First-principles data

[r2SCAN+D4] tetragonal LuBi2O4Cl in P4/mmm, #123: K_0 = 83 GPa